Simulation summary

r2SCAN predicts that Li1 Lu1 Pb1 (space group P63mc) has a bulk modulus of 56 GPa.